At the vdW-DF-cx level, IrO2 (space group Pa-3, cubic) shows a density of states within about 0.4 eV of the Fermi energy of 0.620 states/eV per atom.
At the HSE03 level, V_Ir^× in CrIr2Zn (space group P4/mmm, tetragonal) (supercell size: 32 atoms) shows a density of states within about 0.4 eV of the Fermi energy of 0.535 states/eV per atom.
According to HSE06, a neutral H interstitial in Au5Ag (space group Amm2) (36-atom cell) has a density of states within about 0.4 eV of the Fermi energy of 0.240 states/eV per atom.
At the r2SCAN level, Cu_i^× in BaCuZn2 (space group R-3m, rhombohedral) (supercell size: 32 atoms) shows a density of states within about 0.4 eV of the Fermi energy of 0.537 states/eV per atom.
At the r2SCAN level, Pt_Pd^× in Pt2PdAl (space group P4/mbm, tetragonal) (supercell size: 32 atoms) shows a density of states within about 0.4 eV of the Fermi energy of 0.586 states/eV per atom.
At the PBEsol level, a neutral Pt vacancy (next to 6 Au and 6 Pt) in Pt5Au4 (space group I4/mmm) (27-atom cell) shows a density of states within about 0.4 eV of the Fermi energy of 1.022 states/eV per atom.
At the PBEsol level, Sb substituting for Se (3-fold site) in Ti4MnSe8 (space group R-3m) (1 in 16) shows a density of states within about 0.4 eV of the Fermi energy of 0.558 states/eV per atom, a spin polarisation near the Fermi level of -0.84 %, a total spin moment m_s of the cell of 8.781 μ_B and a largest atomic spin magnetic moment of 4.022 μ_B.
At the BEEF-vdW level, V_Zr^× in La2ScZrAs4 (space group P2/m, monoclinic) (supercell size: 32 atoms) shows a density of states within about 0.4 eV of the Fermi energy of 0.269 states/eV per atom.